DFT results

1. monoclinic hafnium oxide (No. 14), (Al(Hf)–W(Hf)) defect complex, charge -1, spin 1, about C1 symmetry, nucleus: Hf with 7 O at 2.02 to 2.32 Å, 3.35 Å from the atom with the most spin: hybrid DFT (HSE06) (remark: hardly checked against measurements for such a metal; the isotropic part lacks core polarization) ¹⁷⁷Hf A-tensor eigenvalue of smallest magnitude 5.50 MHz, ¹⁷⁷Hf principal hyperfine coupling constant (middle by magnitude) 5.87 MHz, ¹⁷⁷Hf HFC principal value Aii (greatest in magnitude) 6.17 MHz